ordered In$_{0.4}$Ga$_{0.6}$P$_{0.8}$Sb$_{0.2}$ (R3m, #160) / r²SCAN / enthalpy of formation: -0.34 eV per atom
2H-LiTaS$_{2}$ (P6$_{3}$/mmc, #194), -1% uniaxial strain along [1-100] / GGA-PBEsol / computed E$_{g}$^dir: 1.665 eV
La$_{6}$SnPb$_{2}$ (Amm2, #38) / LAK (remark: doubtful: it includes the strain energy of another functional's geometry) / enthalpy of formation: -0.56 eV per atom
C$_{2}$F$_{6}$Se (P2$_{1}$/m, #11) / r2SCAN+D3(BJ) (remark: doubtful: it includes the strain energy of another functional's geometry) / enthalpy of formation: -1.25 eV per atom
MgHfSi$_{2}$O$_{7}$ (C2, #5) / HSE06+BSE / binding energy of the lowest zero-momentum exciton: 0.957 eV / lowest bright exciton energy: 5.800 eV / spectral reflectance at 589 nm: 8.551 % / index of refraction n for 589 nm light: 1.827
Fe$_{4}$Ir (I4/m, #87) / r²SCAN / D(E) averaged from about 0.2 eV below to about 0.2 eV above E$_{F}$: 0.508 states/eV per atom / spin polarization near E$_{F}$: 11.12 % / maximum spin magnetic moment on a single atom: 2.795 μB
RbMnTe$_{2}$ (I$\bar{4}$m2, #119) / LDA / enthalpy of formation: -0.30 eV per atom
Zr3AlSe (Cmcm) / r²SCAN / volumetric mass density: 5.860 g cm⁻³ / mean nearest-neighbour distance: 2.665 Å / a-axis length: 3.482 Å / cell parameter along the b axis: 12.88 Å / unit-cell edge length c: 9.592 Å / mean Se-site bond distance (CN = 6): 2.653 Å
C4H7BrINTe2 (Cc), +1% uniaxial strain along [001] / PBE0-1/3 / computed E$_{gap}$: 4.03 eV
Fe$_{2}$CoNi$_{5}$ (Pmmm, #47), +2.4% uniaxial strain along [001], other dimensions held / MEAM (force field) / E$_{strain}$: 5.529 meV/atom / σ (uniaxial, tension positive): 6.430 GPa
CuV$_{2}$O$_{6}$ (copper(II) metavanadate) (P$\bar{1}$, #2), +1% uniaxial strain along [001] / PBEsol+DMFT / maximum long-time d-shell magnetic moment in the paramagnetic phase: 0.805 μB / largest instantaneous d-shell magnetic moment: 0.934 μB
CaRuC (P4/nmm, #129), on the lattice of CaFeC / GGA-PBEsol / computed E$_{gap}$: 0.00 eV
FeCo$_{4}$In$_{5}$ (P4/mmm, #123), -0.8% uniaxial strain along [110] / PBEsol+DMFT / maximum long-time d-shell magnetic moment in the paramagnetic phase: 1.814 μB / largest instantaneous d-shell magnetic moment: 2.278 μB
L12 PtNi$_{3}$ (Pm$\bar{3}$m, #221), +1% biaxial strain in the (111) plane / TM / net spin moment: 0.65 Bohr magnetons per atom; vs experiment: unstrained PtNi3 (Cu3Au type, Pm-3m): saturation moment per atom = 0.415 μB (0 K, ordered state)
C$_{16}$F$_{8}$I$_{2}$ (P2$_{1}$/c, #14), at 6 GPa / r2SCAN+D3(BJ)-ATM / computed E$_{g}$^dir: 2.068 eV
MoP (P63/mmc), -2% biaxial strain in the (0001) plane / TPSS / D(E) averaged from about 0.2 eV below to about 0.2 eV above E$_{F}$: 0.424 states/eV per atom / average v$_{F}$: 5.996 10⁵ m/s